Simulation summary

r2SCAN+U predicts that Sr3CoRhO6 (space group #15) has a modulus of rigidity of 55.2 GPa, a modulus of elasticity in tension of 143 GPa, a Poisson ratio of 0.30, a volumetric mass density of 5.87 g/cm^3, an incompressibility K of 116 GPa and a universal anisotropy of 0.47.